First-principles data

With the study of adsorption in the RPA (on RPBE's orbitals and structures), we obtain for the L12 YPt3 (111) surface [Pm-3m] a RPA energy of atop CO relative to its most stable non-atop site of -0.01 eV.